{"formula": "ordered Sn0.5Si0.5C", "sg": "P6_3mc", "xc": "PET-OMat-S (machine-learned potential)", "C44 [GPa]": 92.45}